Computed values

## single K atom on free-standing graphene with a divacancy co-doped by N and O alternating over its 4 rim sites
r2SCAN+rVV10 results
remark: not checked against measurements; the top is a crossing of two electronic states
trans-sheet penetration energy barrier measured from the as-landed position: 4.14 eV

## isolated Ti atom on substrate-free 1H-WS2 single layer with a same-side S vacancy pair on nearest-neighbour sites of the upper face
RPBE on r2SCAN+rVV10 geometries results
remark: not checked against measurements
through-layer migration barrier for an atom landing on the upper face, relative to its landing site: 4.19 eV
through-sheet diffusion barrier from below, starting at the landing site: 1.85 eV

## one W atom on free-standing graphene with a divacancy rebuilt as three pentagons and three heptagons
HSE06+rVV10 on r2SCAN+rVV10 geometries results
remark: not checked against measurements; assumes that the spin changes freely
trans-sheet penetration energy barrier measured from the as-landed position: 2.67 eV

## Ti adatom on free-standing single-layer hexagonal BN with a four-atom vacancy (one N plus its three nearest neighbours) and 6 O-substituted rim atoms
r2SCAN+rVV10 results
remark: not checked against measurements
trans-sheet penetration energy barrier measured from the as-landed position: 0.14 eV